Simulation summary

According to r2SCAN on r2SCAN+rVV10 geometries, an isolated slab with 6 metal-atom layers built from bulk ferroelectric Pca21 ZrO2 in the (011) orientation (polar axis c, with 3 H2O taken up on each face and 1 × (H⁺ taken off on the positive face and H⁺ added on the negative face) per 38 Å² cell) (remark: not checked against measurements; sensitive to the arrangement of H) has a vacuum level difference between the polar faces (positive minus negative) of 0.28 eV.
According to r2SCAN+rVV10, an isolated slab with 5 metal-atom layers built from bulk ferroelectric Pca21 Hf0.5Zr0.5O2 in the (111) orientation (polar axis c, Hf and Zr in alternate planes, 1×2 cell, with 1 × (OH⁻ added on the positive face and H⁺ added on the negative face) per 91 Å² cell) (remark: not checked against measurements; sensitive to the arrangement of H) has a vacuum level difference between the polar faces (positive minus negative) of -0.71 eV and an ionisation potential shift relative to the clean slab (measured from the bulk valence band maximum, averaged over the two faces) of -0.33 eV.
According to r2SCAN on r2SCAN+rVV10 geometries, an isolated slab with 5 metal-atom layers built from bulk ferroelectric Pca21 HfO2 in the (111) orientation (polar axis c, with 2 × (OH⁻ added on the positive face and H⁺ added on the negative face) per 45 Å² cell) (remark: not checked against measurements; sensitive to the arrangement of H) has a vacuum level difference between the polar faces (positive minus negative) of 0.07 eV.